Compound, Space group, Case, Theory, Remark, Result
non-crystalline In–Ga–Zn oxide with [In]:[Ga]:[Zn] = 4:1:1, -, "O atom (bonded to 3 In and 1 Zn; 3.91 Å from the defect) at an O vacancy with one H 2.5 Å away (charge -1; as H on metal; the missing O was bonded to 4 In; the metals nearest to the vacant site are In at 1.9 Å, In at 2.0 Å, In at 2.0 Å, In at 2.4 Å and In at 3.7 Å)", r²SCAN, "such values missed their lab check; a learned potential made the glass; the structure isn't a minimum in HSE06; it may ionize in a larger cell; metals trap two of the electrons, and in HSE06 such forms are almost never as stable as charge +1; includes a lasting rearrangement of the glass", C_Q (e²qQ/h) of ¹⁷O 2.39 MHz; EFG tensor asymmetry 0.59
decomposition of chemisorbed or physisorbed CHCOH to surface-bound CHCO and H on Al/Ru-terminated RuAl(110), -, -, harmonic transition-state theory on r2SCAN+rVV10//rev-vdW-DF2, the same calculation in rev-vdW-DF2 missed its lab check on barriers; the slab's lower magnetic state isn't used, "log10(k_f/s⁻¹) at 200 °C 4.5; log10(k_f/s⁻¹) at 300 °C 6.1; log10(k_f/s⁻¹) at 400 °C 7.2; log10 k_b (s⁻¹ per site, unit coverages) at 300 °C 0.5; log10 of the probability of reaction per surface impingement from the gas at 300 °C 0.0"
amorphous Ga-Zn-O with Ga:Zn = 1:1, -, "O atom (neighbours Ga at 1.83 Å (which has 4 O), Ga at 1.83 Å (4 O), Zn at 1.95 Å (4 O)), quenched structure 5, no defects, broadening of 1 eV, energy axis shifted so the ZnO peak matches experiment", r2SCAN with half a core hole, such values missed their lab check; a learned potential made the glass, leading-edge position of the O K-edge XAS at σ_abs = 0.25 Mb 533.01 eV; O K-edge XAS centroid (528–548 eV) 539.23 eV; O K-edge XANES peak energy (peak 1 of 2) 537.3 eV; energy position of oxygen K-edge XANES peak 2 of 2 544.8 eV
H_i in a-In-Sc-O (In:Sc = 5:1), -, "q = -1, hydroxyl, d(O–In) = 2.17, 2.57 Å, d(O–Sc) = 2.18 Å, d(H···O) = 1.79 Å to the next O", r²SCAN, a learned potential made the glass; this method's wavenumbers just missed their lab check, calculated harmonic O-H stretch frequency 3432 cm-1; O–H bond distance 0.978 Å; Bader charge of the hydrogen atom 0.58 e
amorphous In-Ga-O with In:Ga = 1:5, -, "O atom (bonded to 3 Ga; 2.46 Å from the defect) at an O vacancy (charge 0; the missing O was bonded to 3 Ga; nearest metals Ga at 1.9 Å, Ga at 2.2 Å, Ga at 2.4 Å, Ga at 2.6 Å and Ga at 3.9 Å)", r²SCAN, not checked against measurements; a learned potential made the glass; with the core hole its sign may differ, "initial-state oxygen 1s core-electron binding energy minus its mean value in the film without defects 0.07 eV; O 1s binding energy shift in the initial-state approximation, relative to the same atom without the defect 0.73 eV"
tantalum mononitride (TaN), Fm-3m, "cleavage along the (111) plane, cleavage between adjacent Ta and N planes spaced 1.27 Å apart", r²SCAN, "not checked against measurements; in r2SCAN the structure is unstable, or nearly so, even before it's strained", maximum traction under rigid separation 42.6 GPa; critical opening δ_c at peak cohesive stress 0.6 Å
non-crystalline In–Ga–Zn oxide with [In]:[Ga]:[Zn] = 5:1:6, -, "O atom (bonded to 3 In; to 4 In without the defect; 3.64 Å from the defect) at an O vacancy (charge 0; the missing O was bonded to 3 In; nearest metals In at 1.5 Å, In at 2.2 Å, In at 2.6 Å, In at 3.5 Å and Zn at 3.5 Å)", r²SCAN, not checked against measurements; a learned potential made the glass; includes a lasting rearrangement of the glass; with the core hole its sign may differ, "initial-state oxygen 1s core-electron binding energy minus its mean value in the film without defects -0.43 eV; O 1s binding energy shift in the initial-state approximation, relative to the same atom without the defect -0.30 eV"
zinc(II) oxide (ZnO), -, "As dopant on an O site, M_tot = 1 μ_B at q = +4, M_tot = 0 μ_B at q = +3", HSE, it has rearranged away from the named sites; one charge is never the lowest (negative U); the same atoms are lower as another defect; an unsure charge correction; such energies were too low in their lab check, "vertical luminescence energy for conduction-band electron capture, initial defect charge +4 1.12 eV; vertical valence-band-to-defect transition energy, initial charge +4 1.42 eV"
amorphous SiO_x network with stoichiometry x = 1.75 (represented by Si40O70), -, "one NH3 molecule, at one cell's bottleneck, in a ring of 7 Si and 7 O atoms, centred 1.78 Å from the nearest atom of the undisturbed glass, closest contact N to Si 1.93 Å", r2SCAN on r2SCAN+rVV10 geometries, not checked against measurements; the glass is a bond-switching model, "activation energy for permeation, from the gas phase to the top of the easiest path through the glass 0.66 eV; diffusion barrier (highest point on the lowest-barrier path through the glass, relative to the lowest-energy site) 1.10 eV"
bare Ta(110) surface, -, "reaction MoF6 → MoF5* + F* (dissociative adsorption), surface cell area 1.23 nm²", r2SCAN+rVV10, not checked against measurements; other bonds change too; the path was followed in a higher electronic state, reaction energy from separated reactants to product -4.22 eV
the gas-phase protolysis In(CH3)3 + CH3SH → In(CH3S)(CH3)2 + CH4, -, -, CCSD(T)//ωB97X-D3(BJ), "the same calculation in ωB97M-V missed its lab check on activation energies; its basis overbinds saddles with such heavy atoms, so the barrier is probably too low", "enthalpy of activation at 298 K (singlet pathway, from separated reactants) 33.4 kJ mol⁻¹"
cubic indium sesquioxide, -, "Bi dopant on an In site, charge +1, spin 1/2, on the In site with 6 O at a mean 2.19 Å, about C2 symmetry, nucleus: In with 6 O at 2.11 to 2.26 Å, 3.44 Å from the atom with the most spin, mean of 2 alike", HSE, the isotropic part lacks core polarization, Fermi contact hyperfine parameter a of ¹¹⁵In -15.0 MHz; axial hyperfine parameter b for indium-115 (with A∥ = a + 2b) -0.39 MHz
amorphous In-Zn-O with In:Zn = 1:1, -, "In atom (bonded to 5 O; 2.63 Å from the defect) at interstitial H (charge +1; as a hydroxyl; nearest metals Zn at 2.5 Å, In at 2.6 Å, In at 2.6 Å, In at 2.7 Å and In at 3.1 Å)", LAK on r2SCAN geometries, "such values missed their lab check, which had only other elements; a learned potential made the glass; includes a lasting rearrangement of the glass", quadrupole coupling constant C_Q of ¹¹⁵In 291 MHz
Zr on Ti's site in amorphous Ti38B25N37, -, mean over sites, r²SCAN, not checked against measurements; a learned potential made the glass, substitutional formation energy referenced to bulk Zr and bulk Ti 0.40 eV
the aqueous reaction HOCl + Ge(SiH3)4 → HCl + Ge(SiH3)3(OSiH3), -, "undissociated molecules at 1 mol/L in pure water, no explicit solvent", r2SCAN-D4/SMD//B3LYP-D4, checked against only a few measurements, Gibbs free energy of reaction at 25 °C -307.7 kJ mol⁻¹
gas-phase dissociative electron attachment e⁻ + Mo(CO)5(SMe2) → Mo(CO)4(SMe2)⁻ + CO, -, -, B2GP-PLYP-D3(BJ)//ωB97X-D3(BJ), not checked against measurements, reaction threshold energy from thermochemistry at 0 K 0.36 eV
dissociation of adsorbed CH3CNCH3 into adsorbed CH3CNCH2 and H on Ni/Si-terminated NiSi(010) (b < a < c setting), -, -, optB88-vdW//rev-vdW-DF2, the same calculation in rev-vdW-DF2 missed its lab check, activation barrier relative to the adsorbed reactant 0.93 eV
ordered ZnSe0.25S0.75, P-43m, "C dopant on a Se site, atomically ordered alloy", r2SCAN with HSE06 band edges, a further charge may be stable; a charge may not be stable, q_max (stable charge states) 4 e
interstitial Ir atom in a-SiO2 with an OH:Si ratio of 1:6, -, "q = 0 e, averaged over the simulation cells", r²SCAN, the glass is a bond-switching model, Bader charge on the iridium (Ir) atom at the migration transition state 0.42 e; transition-state total magnetic moment for migration 1 Bohr magnetons; nearest-neighbor distance of Ir at the transition state of migration 1.57 Å; strain energy of the amorphous host at the migration saddle point 5.77 eV
"Si(100)-(2×1), with one OH and one H on each dimer, and every OH on the same side of the row", -, "reaction O-H* + Ti(NMe2)4 → O-Ti(NMe2)3* + HNMe2 (first ligand exchange), 1.18 nm² cell", HSE06-D3(BJ)//r2SCAN+rVV10, r2SCAN+rVV10 missed its lab check on barriers, intrinsic activation energy (adsorbed state to transition state) 0.00 eV; transition state energy E_TS referenced to the non-interacting reactants -0.94 eV; backward activation energy from the adsorbed product complex 1.09 eV; overall ΔE‡ including the desorption step (greatest rise from any state to any that follows it) 0.49 eV
Pca2₁ ZrO2 with 3.12% V on cation sites and 1.56% N on anion sites, -, "cell and ions relaxed to zero stress, single Zr31VO63N SQS cell", r2SCAN+rVV10, -, mean net Bader charge of V 2.19 e; mean net Bader charge of Zr 2.69 e; mean net Bader charge of O -1.34 e; mean net Bader charge of N -1.18 e
CH3NCH2* → CH3NCH* + H* on the Sc/Si-terminated ScSi(010) surface (lattice constants c < a < b), -, -, optB88-vdW//rev-vdW-DF2, not checked against measurements, "surface reaction energy ΔE, each adsorbate in its own cell 0.04 eV"
"Ca/Nb co-substituted Pca2₁ ZrO2 (Ca on 6.25% of cation sites, Nb on 12.5% of cation sites)", -, "at zero stress, single quasirandom Zr26Nb4Ca2O64 supercell without domain walls, tensor axes: 1 long axis, 3 along P (P = 0 in fluorite)", DFT-LDA, not checked against measurements, piezoelectric coefficient e33 -1.39 C/m2; piezoelectric coefficient e31 -1.27 C/m2; piezoelectric coefficient e32 -1.68 C/m2; piezoelectric coefficient e15 -0.09 C/m2; piezoelectric coefficient e24 0.99 C/m2
amorphous In-Ga-O with In:Ga = 1:2, -, "Ga atom (bonded to 4 O at 1.84 to 1.92 Å), defect-free quenched configuration #3", LAK on r2SCAN geometries, such values missed their lab check; a learned potential made the glass, ⁷¹Ga NMR quadrupolar coupling parameter C_Q -14.8 MHz